First-principles data

formula  space group  system  theory  remark  bulk modulus B<sub>0</sub> [GPa]
CsKLiSb  P2<sub>1</sub>/m  on the lattice of CsRbLiSb  PBEsol  -  11
SrMgAg<sub>2</sub>In<sub>2</sub>  P-3m1  -  PBEsol  -  50
Cd<sub>2</sub>Hg<sub>3</sub>Te<sub>5</sub>  I-4m2  -  PET-OMat-S (machine-learned potential)  -  33
SrMg<sub>6</sub>Zn<sub>4</sub>  P-6m2  -  PBEsol  -  45
gadolinium iron garnet (Gd<sub>3</sub>Fe<sub>5</sub>O<sub>12</sub>)  -  -  r2SCAN  -  164
Ti2Fe2Rh2InAl  P-4m2  -  PET-OMat-S (machine-learned potential)  -  177
cobalt digermanide  I4/mmm  -  r2SCAN  -  132
Cu<sub>2</sub>CdSiSSe<sub>3</sub>  Cm  -  PET-OMat-S (machine-learned potential)  -  63
Mo4Mn5CrNi2  C2/m  -  SevenNet-l3i5 (machine-learned potential)  -  198
PtZn  Pmmn  -  SevenNet-l3i5 (machine-learned potential)  -  136
Au<sub>2</sub>HgSiS<sub>3</sub>Se  Cm  -  PBEsol  doubtful  33
ZrTaPd8  Cmmm  -  MACE-MPA-0 (machine-learned potential)  -  157